First-principles data

We ran RPBE//rev-vdW-DF2 on the reaction TiI4* + SiH3* → TiI3* + SiH3I* on Si/Ti-terminated C54-TiSi2(131) (axes a < b < c) (remark: the saddle has no imaginary mode on a rigid slab) and found that its activation barrier from the separately adsorbed reactants is 1.21 eV.
When a Ga atom (bonded to 4 O; 3.22 Å from the defect) at an O vacancy holding one H (charge -1; as H on metal; the missing O was bonded to 2 In and 1 Zn; nearest metals Zn at 1.7 Å, In at 1.7 Å, In at 2.3 Å, Zn at 3.2 Å and In at 3.3 Å) in underdense amorphous InGaZnO$_4$ of density 5.53 g/cm³ is calculated with DFT-r2SCAN (remark: such values missed their lab check; a learned potential made the glass; metals trap two of the electrons, and in HSE06 such forms are almost never as stable as charge +1; the sign means little, as η is near 1), the quadrupole coupling C_Q of ⁷¹Ga is 16.0 MHz and the field-gradient asymmetry η is 0.92.
When a free-standing (-101) film of 8 cation layers cut from monoclinic (P21/c) ZrO2 (bare) is calculated with one-shot HSE06 on r2SCAN+rVV10 orbitals and geometries (remark: not checked against measurements; the k-mesh can miss a band edge), the electron affinity (from the bulk band edge, mean of both faces) is 2.09 eV.
We ran LAK on r2SCAN geometries on the 18 Ga atoms in amorphous In-Ga-Zn oxide (In:Ga:Zn = 2:1:1) (defect-free, quenched sample 1) (remark: such values missed their lab check; a learned potential made the glass) and found that its mean size of the quadrupole coupling C_Q of ⁷¹Ga (over all) is 16.6 MHz, its mean size of the quadrupole coupling C_Q of ⁷¹Ga (over the 11 bonded to 4 O) is 16.8 MHz and its mean size of the quadrupole coupling C_Q of ⁷¹Ga (over the 6 bonded to 5 O) is 17.5 MHz.
When the band of the Si-H stretch of SiH bonded to Ge and two Si (one mode per cell) at the reacting site after the step SiH3CH3(g) → SiH2CH3* + H* (at the two atoms of one dimer (bare Si and bare Ge)) on clean, 2×1-reconstructed (001) face of silicon (simulation cell of 2.4 nm²) is calculated with r2SCAN+rVV10 (remark: the product may have lower forms), the harmonic wavenumber is 2159 cm-1, the anharmonic wavenumber (Morse estimate) is 2078 cm-1 and the harmonic wavenumber with D in place of H is 1553 cm-1.
When the dissociation of adsorbed CH$_3$Cl into adsorbed CH$_3$ and Cl on Ir(111) is calculated with optB88-vdW//rev-vdW-DF2 (remark: not checked against measurements), the reaction energy (each species adsorbed separately) is -0.93 eV.
We ran HISS on nitrogen substituting for oxygen in amorphous indium gallium zinc oxide (In:Ga:Zn = 3:2:1) (E$_F$ = E$_{CBM}$, μ referenced to ½N$_2$ and ½O$_2$) (remark: a learned potential made the glass; not checked against measurements, and a related check on crystals missed; a single hole may be bound too weakly) and found that its standard deviation over sites of the formation energy (charge 0) is 0.27 eV.
We ran DFT-r2SCAN on La-doped antipolar orthorhombic Pbca Hf$_{0.5}$Zr$_{0.5}$O$_2$ with 6.25% La on the cation sites and 1.56% charge-compensating O vacancies on the O sites (in-plane lattice fixed to the polar phase's (001) plane at +3% biaxial strain, most stable orientation of this phase, one Hf$_{15}$Zr$_{15}$La$_2$O$_{63}$ special quasirandom structure) (remark: not checked against measurements) and found that its shortest edge of the pseudocubic cell is 4.943 Å, its middle edge of the pseudocubic cell is 5.230 Å and its longest edge of the pseudocubic cell is 5.457 Å.
We ran ωB97X-D3(BJ) on the transition state of the gas-phase silylation Co(tmeda)Cl2 + Si2H6 → Co(tmeda)(SiH3)Cl + SiH3Cl (quartet path; tmeda: tetramethylethylenediamine) and found that its Co-Cl distance (breaking bond) is 2.73 Å, its Co-Cl Mayer bond order (breaking bond) is 0.25, its Si-Si distance (breaking bond) is 2.54 Å, its Si-Si Mayer bond order (breaking bond) is 0.58, its Co-Si distance (forming bond) is 2.57 Å and its Co-Si Mayer bond order (forming bond) is 0.46.
We ran DFT-r2SCAN on the midpoint of the slip by 1/6[11-2] on (111) in a random fcc Al0.917Mg0.083 alloy (without segregation) (remark: rough) and found that its expansion normal to the fault is 0.12 Å.
We ran rev-vdW-DF2//r2SCAN+rVV10 on SiCl$_4$ over fluorinated c-In$_2$O$_3$(111) (bixbyite, 10.1 F per nm²) (non-dissociative adsorption, θ = 0.56 nm⁻²) (remark: not checked against measurements; one of several forms of this termination; at best metastable, as a reacted form is lower in r2SCAN+rVV10; a bond of the surface opens) and found that its adsorption energy (negative if bound) is -0.40 eV.
When adsorbed layer of O atoms on Si-terminated Mo$_5$Si$_3$(110) (A = 1.01 nm²) is calculated with rev-vdW-DF2 (remark: not checked against measurements; the surface itself rearranges; lies above a mixture of thinner and denser layers in rev-vdW-DF2), the mean formation energy per adsorbate (13.9 per nm², against O2(g)) is -3.33 eV and the mean formation energy per adsorbate (15.9 per nm², against O2(g)) is -3.37 eV.